Computed values

r²SCAN+rVV10 run on HfO2–SrO–TiO2 glass (60 mol% HfO2, 33 mol% SrO, 7 mol% TiO2) (remark: a learned potential made the glass; this method failed its lab check; its conductivities tend to be low) finished: Allen-Feldman thermal conductivity at 300 K = 0.697 W/(m K), thermal diffusivity at 300 K = 0.305 mm²/s
r²SCAN+rVV10 run on Ta2O5–Al2O3–Ga2O3 glass (69 mol% Ta2O5, 26 mol% Al2O3, 5 mol% Ga2O3) (remark: a learned potential made the glass; this method failed its lab check; its conductivities tend to be low) finished: Allen-Feldman thermal conductivity at 300 K = 0.683 W/(m K), thermal diffusivity at 300 K = 0.309 mm²/s